First-principles data

[rev-vdW-DF2//r2SCAN+rVV10] pristine Pt(111), reaction Mo(PhEt)2 → C16H19Mo* + H* (by C-H scission; Mo(PhEt)2 = bis(ethylbenzene)molybdenum), A = 1.07 nm² per cell (remark: not checked against measurements; a structure isn't fully relaxed; its electronic state is in doubt): reaction energy (from the separated reactants to the adsorbed products, with the surface annealed) = -2.86 eV
[optB88-vdW//rev-vdW-DF2] dissociation of adsorbed AlBr2I into adsorbed AlBrI and an adsorbed Br atom on Al-terminated γ-TiAl(110) (remark: this method puts whole depositions too far uphill): reaction energy (each species adsorbed separately) = 0.02 eV